Calculated properties

Sr2Rh4GaSn3 in P-4m2 | r2SCAN | Sr 4d partial density of states at the Fermi level per eV per Sr atom 0.38 | Rh 4d partial density of states at the Fermi level per eV per Rh atom 0.46 | Ga 4s partial density of states at the Fermi level per eV per Ga atom 0.070 | Ga 4p partial density of states at the Fermi level per eV per Ga atom 0.51 | Sn 5s partial density of states at the Fermi level per eV per Sn atom 0.052 | Sn 5p partial density of states at the Fermi level per eV per Sn atom 0.41
Sc4Pd5Cu in P4/mmm | r2SCAN | Sc 3d partial density of states at the Fermi level per eV per Sc atom 0.65 | Pd 4d partial density of states at the Fermi level per eV per Pd atom 0.21 | Cu 3d partial density of states at the Fermi level per eV per Cu atom 0.076
LaMgAg2Al in I-4m2 | r2SCAN | La 5d partial density of states at the Fermi level per eV per La atom 1.55 | La 4f partial density of states at the Fermi level per eV per La atom 0.15 | Ag 4d partial density of states at the Fermi level per eV per Ag atom 0.081 | Al 3p partial density of states at the Fermi level per eV per Al atom 1.26
Pd2RuTe2 in Ibam | r2SCAN | Pd 4d partial density of states at the Fermi level per eV per Pd atom 0.33 | Ru 4d partial density of states at the Fermi level per eV per Ru atom 0.79 | Te 5s partial density of states at the Fermi level per eV per Te atom 0.024 | Te 5p partial density of states at the Fermi level per eV per Te atom 0.33
Ca2Mg3Cu4 in C2/m | r2SCAN | Ca 3d partial density of states at the Fermi level per eV per Ca atom 0.47 | Cu 3d partial density of states at the Fermi level per eV per Cu atom 0.057
SrLa2Cu2 in P4/mbm | r2SCAN | Sr 4d partial density of states at the Fermi level per eV per Sr atom 0.87 | La 5d partial density of states at the Fermi level per eV per La atom 1.40 | La 4f partial density of states at the Fermi level per eV per La atom 0.14 | Cu 3d partial density of states at the Fermi level per eV per Cu atom 0.065
Mg6PtZn in I4/mmm | r2SCAN | Pt 5d partial density of states at the Fermi level per eV per Pt atom 0.16 | Zn 3d partial density of states at the Fermi level per eV per Zn atom 0.003
Nb5In in Cmmm | r2SCAN | Nb 4d partial density of states at the Fermi level per eV per Nb atom 0.78 | In 5s partial density of states at the Fermi level per eV per In atom 0.024 | In 5p partial density of states at the Fermi level per eV per In atom 0.25